r2SCAN+rVV10 run on CaSeO4 [Cmce], F substituting for O (site 1 of 3), 1 in 16 finished: substitution energy = -0.51 eV
DFT-HSE06 run on BaAg2GeSe4 [I222], Sn substituting for Ge, 1 in 4 finished: substitution energy = -0.08 eV